[DFT-r2SCAN] tetragonal Mo2Si (space group I4/mcm, No. 140): blueshift of the highest-frequency Raman-active mode under 1% linear compression = 19.8 cm-1
[DFT-r2SCAN] tetragonal BaCo2Si2 (space group I4/mmm, No. 139): blueshift of the highest-frequency Raman-active mode under 1% linear compression = 11.0 cm-1
[r2SCAN+rVV10] orthorhombic Zr5Ge2Sb2 (space group Cmce, No. 64): blueshift of the highest-frequency Raman-active mode under 1% linear compression = 13.4 cm-1
[DFT-r2SCAN] tetragonal ErRh2Si2 (space group I4/mmm, No. 139): blueshift of the highest-frequency Raman-active mode under 1% linear compression = 34.3 cm-1
[DFT-r2SCAN] YCoSi2 (space group Cmcm): blueshift of the highest-frequency Raman-active mode under 1% linear compression = 23.0 cm-1
[r2SCAN+rVV10] orthorhombic Hf2Zr3Ge2Sb2 (space group Cmcm, No. 63): blueshift of the highest-frequency Raman-active mode under 1% linear compression = 11.6 cm-1
[DFT-r2SCAN] tetragonal La2Ni4ZnSi3 (space group P-4m2, No. 115): blueshift of the highest-frequency Raman-active mode under 1% linear compression = 16.5 cm-1
[DFT-r2SCAN] tetragonal LaCoSi3 (space group I4mm, No. 107): blueshift of the highest-frequency Raman-active mode under 1% linear compression = 16.8 cm-1
[DFT-r2SCAN] IrGa2Si2 (space group C2/m): blueshift of the highest-frequency Raman-active mode under 1% linear compression = 21.2 cm-1
[DFT (LDA)] La2SiP (space group Cmcm): blueshift of the highest-frequency Raman-active mode under 1% linear compression = 15.1 cm-1
[DFT-r2SCAN] tetragonal Cu2MgGeTe4 (space group I-42m, No. 121): blueshift of the highest-frequency Raman-active mode under 1% linear compression = 11.4 cm-1
[r2SCAN+rVV10] tetragonal TiGeSb (space group P4/nmm, No. 129): blueshift of the highest-frequency Raman-active mode under 1% linear compression = 14.7 cm-1
[DFT-r2SCAN] tetragonal ThTc2Si2 (space group I4/mmm, No. 139): blueshift of the highest-frequency Raman-active mode under 1% linear compression = 11.7 cm-1
[DFT-r2SCAN] Pt7SnGe2 (space group I4/mmm): blueshift of the highest-frequency Raman-active mode under 1% linear compression = 16.2 cm-1
[r2SCAN+rVV10] CuCd2InS4 (space group I-42m): blueshift of the highest-frequency Raman-active mode under 1% linear compression = 11.7 cm-1
[r2SCAN+rVV10] tetragonal LaNi2GeSb (space group P4/nmm, No. 129): blueshift of the highest-frequency Raman-active mode under 1% linear compression = 15.6 cm-1
[DFT-PBEsol] InGeTe (space group R-3m): blueshift of the highest-frequency Raman-active mode under 1% linear compression = 2.64 cm-1
[DFT-r2SCAN] orthorhombic SrAg2GeTe4 (space group I222, No. 23): blueshift of the highest-frequency Raman-active mode under 1% linear compression = 2.20 cm-1
[r2SCAN+rVV10] GaGe2Sb (space group I-42d): blueshift of the highest-frequency Raman-active mode under 1% linear compression = 12.4 cm-1
[DFT-r2SCAN] MnP-type palladium monosilicide: blueshift of the highest-frequency Raman-active mode under 1% linear compression = 16.2 cm-1
[DFT-r2SCAN] Ti2ZnGe3 (space group Amm2): blueshift of the highest-frequency Raman-active mode under 1% linear compression = 14.0 cm-1
[r2SCAN+rVV10] tetragonal In2GeTe (space group I-42d, No. 122): blueshift of the highest-frequency Raman-active mode under 1% linear compression = 9.08 cm-1
[DFT-r2SCAN] monoclinic Sm3Co2Ge4 (space group C2/m, No. 12): blueshift of the highest-frequency Raman-active mode under 1% linear compression = 13.6 cm-1
[r2SCAN+rVV10] monoclinic Cu2HgSnTeS3 (space group Cm, No. 8): blueshift of the highest-frequency Raman-active mode under 1% linear compression = 14.9 cm-1